Simulation summary

According to r2SCAN, Nb2PdAu [P4/mmm] has a modulus of elasticity in shear of 80.6 GPa, a Young's modulus of 213 GPa, a Poisson's ratio ν of 0.32, a ρ of 12.2 g/cm³, a bulk modulus of 200 GPa and an elastic anisotropy (universal index) of 2.0.
At the r2SCAN level, CuMnIrS4 [Imma] shows a size of the Mn NMR quadrupolar coupling CQ of 5.34 MHz and a highest ν_NQR(Mn) of 1.60 MHz.
According to r2SCAN+rVV10, C4H8Cl3MoO2 [P-1] has an elastic constant C24 of 0.0 GPa, an elastic constant C25 of 1.6 GPa, an elastic constant C26 of -2.9 GPa, an elastic constant C34 of 3.3 GPa, an elastic constant C35 of -1.6 GPa and an elastic constant C36 of -0.9 GPa.
At the HSE06 level, PbLi2GeO4 [Pmn21] shows a theoretical direct band gap of 4.41 eV, a theoretical electronic band gap Eg with SOC included of 4.06 eV and a theoretical minimum direct band gap with spin-orbit coupling of 4.10 eV.
According to r2SCAN, GaFeRh2 [Fm-3m] has a first-neighbor distance r(Rh–Fe) of 2.59 angstrom and a first-neighbor distance r(Rh–Ga) of 2.59 angstrom.
According to r2SCAN, Ca8CuSn2 [C2/m] has a ħω_p (intraband, unscreened) of 2.18 eV, a lowest bare plasma energy over all polarisations of 1.64 eV, a lowest plasmon energy ħω_pl of 10.73 eV, a plasmonic FOM (−Re ε/Im ε) at 633 nm of 0.03, a solar absorptance of an opaque sample of 49 % and a T_vis of a 10 nm film of 36 %.
At the r2SCAN+rVV10 level, SnHfSe3 [Pnma] shows a band gap pressure coefficient of -99.6 meV/GPa, a theoretical derivative of the band gap with respect to ln V of 2.63 eV, a theoretical change in the smallest direct energy gap per unit volumetric strain of 2.44 eV and a bulk modulus of 26.4 GPa.
According to r2SCAN, CaMgPd2Ga2 [P-3m1] has a T_vis of a 10 nm film of 39 %, a spectral width of the indefinite-permittivity range of 0.00 eV and a mean imaginary dielectric constant ε₂ due to interband transitions at wavelengths of 800 to 2500 nm of 25.
According to r2SCAN, CuPd4 [I4/mmm] has a m(Cu) of 0.05 μB.
According to r2SCAN, InPtRhZr [F-43m] has a first-neighbor distance r(Rh–In) of 2.83 angstrom, a first-neighbor distance r(Zr–Pt) of 2.83 angstrom and a first-neighbor distance r(Zr–Rh) of 2.83 angstrom.
According to r2SCAN, UNa3S4 [Cmmm] has an E above hull of 27 meV per atom, an energy of cohesion of 4.13 eV/atom, a ρ of 3.99 g/cm³ and a formation energy with SOC of -1.581 eV/atom.
According to r2SCAN+SOC, C8H12BiCu2I5N4 [P-1] has a band gap Eg including spin-orbit coupling (r2SCAN) of 1.39 eV.
According to r2SCAN, Pd3TiSr2As4 [P-4m2] has an elastic constant C11 of 136 GPa, an elastic constant C12 of 53.4 GPa, an elastic constant C13 of 76.5 GPa, an elastic constant C33 of 127 GPa, an elastic constant C44 of 32.4 GPa and an elastic constant C66 of 27.3 GPa.
According to r2SCAN+U, Mn4BaO8 [I4/m] has an intraband plasma frequency of 1.88 eV, a vF,rms of 2.98 ×10⁵ m/s, a product of resistivity and mean free path of 42.2 ×10⁻¹⁶ Ω m², a plasma frequency along the direction where it is lowest of 0.77 eV, a Drude plasma energy (maximum over directions) of 3.07 eV and an electrical resistivity times electron mean free path (ρ·λ) for transport along the best axis of 15.8 ×10⁻¹⁶ Ω m².
According to r2SCAN, Na2Cd3P4O14 [P-1] has an elastic constant C44 of 47.1 GPa, an elastic constant C55 of 30.2 GPa, an elastic constant C66 of 36.5 GPa, an elastic constant C14 of 10.4 GPa, an elastic constant C15 of -4.8 GPa and an elastic constant C16 of 3.8 GPa.
At the r2SCAN+rVV10 level, C12H5Cl5 [P-1] shows a Bader partial charge averaged over C sites of 0.05 e, a Bader partial charge averaged over H sites of 0.09 e and a Bader partial charge averaged over Cl sites of -0.22 e.
According to r2SCAN, Cu2CaSb2 [P4/nmm] has an intraband plasma frequency of 4.87 eV, a vF,rms of 9.15 ×10⁵ m/s, a product of resistivity and mean free path of 20.2 ×10⁻¹⁶ Ω m², a plasma frequency along the direction where it is lowest of 2.05 eV, a Drude plasma energy (maximum over directions) of 5.79 eV and an electrical resistivity times electron mean free path (ρ·λ) for transport along the best axis of 14.6 ×10⁻¹⁶ Ω m².
At the r2SCAN level, PdZnMgF6 [P-31c] shows a VB1–VB2 splitting in the spin channel of the VBM of 0.00 eV.
According to r2SCAN+U, YTiP2O8 [C2] has an elastic constant C44 of 89.3 GPa, an elastic constant C55 of 66.8 GPa, an elastic constant C66 of 36.8 GPa, an elastic constant C15 of -12.9 GPa, an elastic constant C25 of -13.5 GPa and an elastic constant C35 of 3.7 GPa.
According to r2SCAN, Fe2AgS3 [P21/c] has an electron effective mass m* of 2.90 mₑ.
According to r2SCAN+U, FeNiMgLaO6 [Pc] has an elastic constant C46 of -2.1 GPa.
At the r2SCAN level, Zn5CuSc2 [Cmcm] shows a Sc-3d N(EF) per eV per Sc atom of 1.19, a Cu-3d N(EF) per eV per Cu atom of 0.11 and a Zn-3d N(EF) per eV per Zn atom of 0.010.
At the r2SCAN level, YNi4Au [F-43m] shows a magnetic moment of 0.23 Bohr magnetons per atom.
At the r2SCAN level, Pt2Pd2SeS3 [P-4m2] shows a modulus of elasticity in shear of 24.7 GPa, a Young's modulus of 69.3 GPa, a Poisson's ratio ν of 0.40, a ρ of 8.31 g/cm³, a bulk modulus of 112 GPa and an elastic anisotropy (universal index) of 3.8.